Compound	Symmetry	Case	Functional	Remark	Result	expt.
Cs2Hg3S4	Ibam	on the r2SCAN+rVV10 structure	r²SCANh	-	calculated band gap 2.91 eV	band gap = 2.81 eV (direct)
pyrite-type SiP2	No. 205	-	optB86b-vdW	-	a-axis length 5.736 Å	a = 5.705 Å (pyrite)
rock-salt MnO	No. 225	-	revPBE+D3	D3 may have made this false	calculated band gap 0.89 eV	band gap = 3.6 eV (298 K)
rock-salt KBr	Fm-3m	-	SCAN	-	bulk modulus 17 GPa	bulk modulus = 15.4 GPa (adiabatic)
MgTa2O6	P42/mnm	-	r²SCAN+D3	-	ε_∞ 4.68	-
cubic Pd2MnSn	No. 225	-	r2SCAN meta-GGA	-	a-axis length 6.403 Å	a = 6.38 Å (L21, 298 K)
stannite Cu2ZnGeSe4	I-42m	-	revTPSS	-	heat of formation -0.26 eV per atom	-
orthorhombic BaSO4	No. 62	-	revTPSS	-	bulk modulus 53 GPa	bulk modulus = 53 GPa (barite, isotropic polycrystal average)